Calculated properties

Pd5Ge (R32) was studied in PBEsol, where its density of states within about 0.2 eV of the Fermi level equals 0.747 states/eV per atom.
Within WC, PbSn3Rh2 (No. 42) (under 12 GPa) is found to have a volume of 18.7 Å³ per atom.
CdZnS2 (I-42d) was studied in PET-OMAD-S (machine-learned potential), where its volume equals 21.8 Å³ per atom.
Within B1WC, AlGaIn2As4 (No. 8) (lattice parameters set to In2GaAlSb4 values) (remark: doubtful: the k-mesh, or the interpolation on it, may be too coarse) is found to have a computed band gap of 0.28 eV.
AlCu2Ni (No. 123) was studied in vdW-DF3-opt1, where its computed band gap equals 0.00 eV.
CuIrZr (No. 63) was studied in r²SCAN (remark: without LO-TO splitting), where its highest zone-center phonon frequency equals 228 cm⁻¹.
Within HISS, HgCuInSiS4 (No. 82) (lattice parameters set to AgCuHgSiS4 values) (remark: doubtful) is found to have a computed band gap of 0.55 eV.
Within LDA, ZnIrTi4 (No. 123) is found to have a volume of 14.9 Å³ per atom.